First-principles data

MACE-MPA-0 (machine-learned potential) predicts that orthorhombic MoRu6Co (Cmm2, orthorhombic) (-1.6% uniaxial strain parallel to [010]) has an atomic volume of 13.7 A^3/atom.

r2SCAN gives monoclinic V4Cd5O12 (C2/c, monoclinic) an atomic volume of 12.4 A^3/atom.

HSE06 gives orthorhombic Nb3GaN (Cmcm, orthorhombic) an atomic volume of 14.3 A^3/atom.

PBEsol predicts that tetragonal ordered Cd0.25Zn0.75Se (P-4m2, tetragonal) has an atomic volume of 23.8 A^3/atom.

PBEsol predicts that cubic MnPtPdAl (F-43m, cubic) (under 4 GPa pressure) has an atomic volume of 14.0 A^3/atom.

HSE06 gives rhombohedral B7As3Sb4 (R3, rhombohedral) ((0001) biaxial strain, ε = -3.6%) an atomic volume of 14.9 A^3/atom.

PBEsol predicts that monoclinic Mg8Pt4Pd2ZnIn (P2/m, monoclinic) has an atomic volume of 16.2 A^3/atom.

MACE-MPA-0 (machine-learned potential) gives BaCu2S4 (I41/a) an atomic volume of 23.5 A^3/atom.

SevenNet-0 (machine-learned potential) predicts that trigonal NiGe4 (P3121, trigonal) ((0001) biaxial strain, ε = -1%) has an atomic volume of 17.1 A^3/atom.

MACE-MPA-0 (machine-learned potential) predicts that trigonal CoNi3SiGe (P3m1, trigonal) has an atomic volume of 11.3 A^3/atom.

PBEsol gives monoclinic GdNbO4 ((001) biaxial strain, ε = +1%) an atomic volume of 12.6 A^3/atom.

r2SCAN predicts that Sc2AuAl3 (P3m1) has an atomic volume of 18.6 A^3/atom.

PET-OMat-S (machine-learned potential) predicts that trigonal Ru6PtNi2 (P-3m1, trigonal) has an atomic volume of 13.5 A^3/atom.

PBEsol predicts that RuPt2AgCu4 (R-3m) (+1% biaxial strain in the (11-20) plane) has an atomic volume of 13.4 A^3/atom.

r2SCAN predicts that cubic ordered Cd0.25Hg0.75S (P-43m, cubic) ((110) biaxial strain, ε = -1.5%) has an atomic volume of 25.6 A^3/atom.

r2SCAN gives Sr4Mg4SnPb3 (Pm) an atomic volume of 30.3 A^3/atom.